[PET-OMat-S (machine-learned potential)] monoclinic Re2Ni4GaAl (space group C2/m), (100) face, 7.1 Å film: E_surf = 2.2 J/m2